Calculated properties

formula	case	theory	remark	result
reaction CoCl* → Co* + Cl* on Si-terminated CoSi2(111) precovered with 16.1 Si per nm²	surface cell area 1.12 nm²	r2SCAN+rVV10//rev-vdW-DF2	this method puts whole depositions too far uphill	reaction energy at infinite separation of the adsorbed species 0.03 eV
bare monoclinic ZrO2(-111)	C atom (bonded to O and 2 C) of intact adsorbed hexafluoroacetylacetone (enol), coverage 0.75 per nm²	PBEsol ΔSCF on r2SCAN+rVV10 geometries	its lab check passed, but had no case like this; at best metastable, as a reacted form is lower	EB(C 1s) (adsorbate-free surface E_vac = 0, calibrated to one experimental line) 291.86 eV
TiN(111) capped by 1 ML O in the next-layer N positions, with one in three O bearing H	3-hexyne adsorbed, 0.93 nm² slab cell, gas phase at 10 Pa	transition-state theory on r2SCAN+rVV10	not checked against measurements	log10 of the equilibrium fractional coverage by the intact molecule at 250 °C, ignoring reactions -5.5
the gas-phase reaction GeH3(hmds) → GeH2 + SiMe3(NHSiMe3)	hmds: bis(trimethylsilyl)amido	transition-state theory on PBE0-D3(BJ)	not checked against measurements	log10[k∞(200 °C)/s⁻¹] -10.9; log10[k∞(300 °C)/s⁻¹] -6.7; log10[k∞(400 °C)/s⁻¹] -3.7
SiO2 (amorphous, dried, strained exposed Si, 1.4 free OH/nm²)	MoCl5 adsorbed on a full inhibitor layer of aniline (bound by aniline → C6H6N* + H*; 1.4 per nm²), less one molecule per cell,, 1.45 nm² supercell	transition-state theory on optB88-vdW//r2SCAN+rVV10	not checked against measurements; one patch of a glass that a learned potential made; the slab has a lower form; with estimated vibrations	Arrhenius E_des for intact molecular desorption at 400 °C 0.86 eV; 250 °C rate constant for desorption as the intact molecule, as log10(k/s⁻¹) 9.0; 400 °C rate constant for desorption as the intact molecule, as log10(k/s⁻¹) 10.8; 550 °C rate constant for desorption as the intact molecule, as log10(k/s⁻¹) 12.0
Et2S adsorbed on bare Cu(111)	coverage 1.14 × 10¹⁴ cm⁻², molecular state	rev-vdW-DF2	the same calculation in r2SCAN+rVV10 missed its lab check	adsorption energy, defined as E(adsorbate/surface) − E(surface) − E(free adsorbate) -1.01 eV
reaction intermediate of MoOF4 + AlCl3 → MoOClF3 + AlCl2F (ligand exchange, gas phase)	S = 0, new bonds formed and old bonds not yet broken	PBE0-D3(BJ)//ωB97X-D3(BJ)	not checked against measurements	ΔH_298 with respect to the isolated reactants -101.1 kJ/mol
amorphous InGaZnO4 of low density (5.53 g/cm³)	In atom (neighbours O at 2.08, 2.13 and 2.26 Å; H at 1.69 Å; nearest metal Ga at 3.37 Å; 1.69 Å from the defect) at an O vacancy holding one H (charge -1; as H on metal; the missing O was bonded to 2 In and 1 Zn; nearest metals Zn at 1.7 Å, In at 1.7 Å, In at 2.3 Å, Zn at 3.2 Å and In at 3.3 Å)	r²SCAN	such values missed their lab check, which had only other elements; a learned potential made the glass; metals trap two of the electrons, and in HSE06 such forms are almost never as stable as charge +1	C_Q (e²qQ/h) of ¹¹⁵In -594 MHz; electric-field-gradient (EFG) asymmetry η 0.55
the gas-phase dissociative ionization e⁻ + AlH2(tBu) → AlH(tBu) + H⁺ + 2 e⁻	-	r2SCAN-D4//ωB97X-D3(BJ)	not checked against measurements	thermodynamic threshold (T = 0 K) 16.99 eV
hydrogenated amorphous silicon carbide (SiC:H) with 42% H (modelled as Si40C44H60)	reaction Si-H + HCl → Si-Cl + H2 of one molecule with one Si-H bond, at one 1.49 Å bond picked for a low transition state, with the attacked Si bonded to 1 H and 3 C, and the leaving H to 1 Si, at the transition state	r2SCAN+rVV10	the glass is a bond-switching model	imaginary-mode wavenumber with the rest of the host held rigid 334 cm^-1; distance of the departing hydrogen atom from the attacked silicon atom 1.87 Å; distance between the attacked Si and the Cl of the molecule 2.79 Å; d(Cl_molecule–H_transferred) 1.97 Å; leaving-H to transferred-H distance 0.81 Å
In-Ga-Zn oxide (amorphous, 1:2:1 metal atomic ratio)	Ga atom (bonded to 4 O; 3.02 Å from the defect) at interstitial H (charge +1; as a hydroxyl; nearest metals In at 2.5 Å, Ga at 2.5 Å, In at 2.6 Å, Ga at 3.0 Å and Ga at 3.0 Å)	HSE06 on r2SCAN geometries	such values missed their lab check; a learned potential made the glass; includes a lasting rearrangement of the glass	C_Q (e²qQ/h) of ⁷¹Ga 13.8 MHz
In-Ga-Zn oxide (amorphous, 3:2:1 metal atomic ratio)	O atom (neighbours Ga at 1.83 Å (which has 4 O), Zn at 2.06 Å (4 O), In at 2.14 Å (5 O), Zn at 2.16 Å (5 O); 2.58 Å from the defect) at an O vacancy (charge +2; the missing O was bonded to 2 In and 1 Ga; nearest metals In at 2.2 Å, Ga at 2.3 Å, In at 2.6 Å, In at 3.0 Å and Ga at 3.4 Å)	LAK on r2SCAN geometries	such values missed their lab check; a learned potential made the glass	oxygen-17 quadrupolar coupling C_Q 2.46 MHz; electric-field-gradient (EFG) asymmetry η 0.63
Mo(110), with half a layer of O in threefold hollows (2×1)	surface Mo atom (bonded to O, H and 10 Mo, and to O of the adsorbate; 1.2 Å below the adsorbate-free surface's top heavy atom) beside the adsorbed product of the step H2O → OH* + H* (H2O dissociates at a bond to H), coverage 0.89 per nm²	r2SCAN ΔSCF on r2SCAN+rVV10 geometries	the product may have lower forms	EB(Mo 3d5/2) (EF = 0, calibrated to one experimental line) 228.29 eV; Mo 3d5/2 binding energy shift relative to the substrate peak 0.39 eV; initial-state Mo 3d5/2 chemical shift referenced to the substrate signal 0.52 eV; Mo 3d5/2 core-level shift from the substrate line (final-state part only) -0.13 eV
N2H4 adsorbed on Rh(111) precovered with 7.9 NH per nm²	1.01 nm² cell	optB88-vdW//rev-vdW-DF2	the same calculation in rev-vdW-DF2 missed its lab check on clean surfaces; the layer rearranges into a higher form than its reference, and a lower one may exist	energy of adsorption (negative = exothermic) -0.54 eV; adsorption energy penalty vs. the clean surface (positive = weaker binding) 0.98 eV
amorphous Al2O3 with 7.2 OH per nm²	inhibitor layer of 1,2,4-triazole (bound by triazole + OH* → C2H2N3* + H2O), 1.11 nm² cell, 0.9 molecules per nm²	r2SCAN+rVV10	one patch of a glass that a learned potential made; sensitive to the site; some protons have moved; the slab has a lower form	mean d(N-Al) of the bonds to the surface 1.96 Å; mean charge of a molecule's largest adsorbed fragment from Bader analysis -0.04 e; change in surface dipole moment per simulation cell from the uninhibited surface (positive when its positive end faces outward) 0.14 e Å
a-Al2O3 on a-InGaZnO4	Ga atom (bonded to 4 O at 1.76 to 1.92 Å; 5.9 Å from the defect's centre; 2.2 Å into the amorphous InGaZnO4 from the interface) at C on O's site with added H (charge +4; spin moment 1 μB; 0.4 Å into the amorphous InGaZnO4 from the interface) in a stack	r2SCAN ΔSCF on HSE06 geometries	atoms' shifts narrowly missed their lab check; one small model of the interface; the mean of any spin-split line; includes a wider rearrangement of the stack; atoms move off their sites; a lower structure may be missing	Ga 2p CLS vs. the same atom with the defect absent 0.52 eV
free pair of neutral technetium and antimony atoms	lowest-lying state found, unrestricted orbitals	scalar-relativistic r2SCAN	-	number of spin-up minus spin-down electrons with the atoms 0.8 Å apart 0.00; number of spin-up minus spin-down electrons with the atoms 0.9 Å apart 0.00; number of spin-up minus spin-down electrons with the atoms 1 Å apart 2; number of spin-up minus spin-down electrons with the atoms 1.1 Å apart 2; number of spin-up minus spin-down electrons with the atoms 1.2 Å apart 2; number of spin-up minus spin-down electrons with the atoms 1.3 Å apart 0.00
amorphous HfO2 surface with an OH density of 6.7 nm⁻²	trichloro(propyl)silane adsorbed, 1.19 nm² supercell	ωB97M-V//r2SCAN+rVV10	not checked against measurements; includes a rearrangement of the surface; one patch of a glass that a learned potential made	molecular adsorption energy, E(surface + molecule) − E(surface) − E(molecule) -1.02 eV
Ni(OAc)⁺ + OAc + 2e⁻ channel in electron ionization of gas-phase Ni(OAc)2	-	r2SCAN-D4//ωB97X-D3(BJ)	not checked against measurements; a ground state's spin is unsure	thermodynamic threshold (T = 0 K) 11.90 eV
gaseous V(OMe)2⁺	triplet, cation of: dimethoxovanadium	B2GP-PLYP-D3(BJ)//ωB97X-D3(BJ)	the singlet is spin-contaminated, so the true gap is probably about twice this	ΔE_elec(singlet − triplet) 0.37 eV
gas-phase reaction TaCl5 + H2 → TaHCl4 + HCl	-	CCSD(T)//PBE0-D3(BJ)	not checked against measurements	reaction enthalpy ΔHr at T = 298 K 109.1 kJ/mol
the reaction Ti(N(CH3)2)* → Ti* + N(CH3)2* on Si-terminated C54-TiSi2(111)	-	rev-vdW-DF2	this method puts whole depositions too far uphill	reaction energy at infinite separation of the adsorbed species 0.46 eV
amorphous Ga-Zn-O with Ga:Zn = 1:2	O atom (bonded to 1 Ga and 3 Zn; 3.58 Å from the defect) at interstitial H (charge -1; as a hydroxyl; nearest metals Zn at 2.5 Å, Zn at 2.7 Å, Zn at 2.8 Å, Ga at 2.9 Å and Ga at 3.0 Å)	r²SCAN	not checked against measurements; a learned potential made the glass; it may ionize in a larger cell; metals trap two of the electrons, and in HSE06 such forms are almost never as stable as charge +1; without the cell's charged background, about 0.2 eV higher per unit of positive charge; with the core hole its sign may differ	initial-state chemical shift of the O 1s binding energy from its mean in the defect-free film 0.42 eV; change in the atom's initial-state O 1s binding energy on introducing the defect 0.02 eV
HCO* dissociation to CH* + O* on the NiAl(110) surface exposing both Al and Ni	-	optB88-vdW//rev-vdW-DF2	the same calculation in rev-vdW-DF2 missed its lab check	activation barrier relative to the adsorbed reactant 0.59 eV